The (101) surface of Sc5Au4In (P4/mmm) (9.9 Å film) was studied in hybrid DFT (HSE06), where its workfunction equals 3.78 eV.

Within MS1, ordered W1.5Mo1.5Al (Pmm2, #25) is found to have a DOS within ~0.4 eV of E_F of 0.407 states/eV per atom.

Within MS0, a (11-20)-oriented surface of ordered Mg0.2Cd0.8S0.6Se0.4 (R3m, #160) (4.2 Å film) is found to have an ionisation energy of 6.11 eV.

A (010)-oriented surface of Cd3SeTe2 (Cc, #9) (6.7 Å film) was studied in SOGGA (remark: doubtful: it includes the strain energy of another functional's geometry), where its surface energy per unit area equals 0.32 J/m^2.

A neutral Au-site vacancy (V(Au)) in Pd5Au2Ag (Pbam, #55) (32-atom cell) was studied in OFR2, where its DOS within ~0.4 eV of E_F equals 1.108 states/eV per atom.

A (100) surface slab of CsHSe (about 10 Å thick (on the ordered crystal's own axes), with Tl for the outermost Cs) was studied in TASK, where its EA equals 1.50 eV.

Within M06-SX, neutral P on the Ga site (P(Ga)) (site 4 of 4) in ordered Ga0.8Al0.2P0.4As0.6 (Imm2, #44) (50-atom cell) is found to have a calculated HOMO-LUMO gap of 0.944 eV.

Within DFT (PBEsol), a neutral Ta-on-Sb antisite in Ta5Sb4 (I4/m) (27-atom cell, Sb-rich) is found to have an E_form of 2.75 eV.

The (100) surface of CaPtSiGe2 (I4mm) (4.4 Å film) was studied in DFT (PBEsol), where its surface energy per unit area equals 0.94 J/m^2.

Within MS2, a neutral Hf-site vacancy (V(Hf)) in Mg3Hf3Zr (P6_3/m, #176) (28-atom cell, from the pure elements) (remark: doubtful: it includes the strain energy of another functional's geometry) is found to have an E_form of 1.93 eV.

Zr5Te4 (I4/m, #87) was studied in DFT (PBEsol), where its DOS within ~0.2 eV of E_F equals 0.611 states/eV per atom.

A (100)-oriented surface of InAl2NP2 (Imm2, #44) (5.6 Å film) was studied in vdW-DF2, where its calculated smallest direct gap equals 1.182 eV.